Sr2SbNbO6 (Amm2) was studied in PBEsol, where its D_calc equals 5.475 g/cm3, its mean NN distance equals 2.058 Å, its lattice constant a equals 5.840 Å, its cell parameter along the b axis equals 4.016 Å, its unit-cell edge length c equals 12.57 Å and its mean bond length between the Sr site and its 5 nearest neighbours equals 2.619 Å.
Within PBE, IrNi2Cu (I4/mmm) is found to have a D_calc of 12.76 g/cm3, a mean NN distance of 2.558 Å, a lattice constant a of 7.336 Å and a unit-cell edge length c of 7.219 Å.
Within PBEsol, cubic SrZrO3 (Pm-3m) is found to have a D_calc of 5.354 g/cm3, a mean NN distance of 2.235 Å, a lattice constant a of 4.128 Å and a mean bond length between the Zr site and its 6 nearest neighbours of 2.064 Å. In experiments on it, the density is 5.48 g/cm³ (cubic perovskite, pycnometry) and a = 4.154 Å (cubic perovskite).
hcp titanium was studied in PBEsol, where its D_calc equals 4.761 g/cm3, its mean NN distance equals 2.841 Å, its lattice constant a equals 2.898 Å, its unit-cell edge length c equals 4.591 Å and its mean bond length between the Ti site and its 12 nearest neighbours equals 2.869 Å. Experimentally, it has a density of 4.51 g/cm³ (hex) and a = 2.95, c = 4.69 Å (hcp, 293 K, derived from rounded cell volume and c/a).
Ta2VO6 (Cmmm) was studied in PBE, where its D_calc equals 8.090 g/cm3, its mean NN distance equals 1.986 Å, its lattice constant a equals 6.726 Å, its cell parameter along the b axis equals 6.810 Å and its unit-cell edge length c equals 9.121 Å.
Within PBEsol, WTiLi2O6 (P4/m) is found to have a D_calc of 5.378 g/cm3, a mean NN distance of 1.987 Å, a lattice constant a of 5.255 Å, a unit-cell edge length c of 3.819 Å and a mean bond length between the Ti site and its 6 nearest neighbours of 1.949 Å.
GaN (gallium nitride) (R-3m) was studied in PBEsol, where its D_calc equals 5.839 g/cm3, its mean NN distance equals 1.746 Å, its lattice constant a equals 3.151 Å, its unit-cell edge length c equals 16.62 Å and its mean bond length between the N site and its 4 nearest neighbours equals 1.866 Å. When GaN (hexagonal, P63mc) is measured, the density is 6.1 g/cm³ (293 K).
ordered PtSi0.25Ge0.75 (Pm) was studied in PBE, where its D_calc equals 11.59 g/cm3, its mean NN distance equals 2.450 Å, its lattice constant a equals 5.525 Å, its cell parameter along the b axis equals 3.777 Å, its unit-cell edge length c equals 7.133 Å and its cell angle beta (conventional cell) equals 99.01 deg.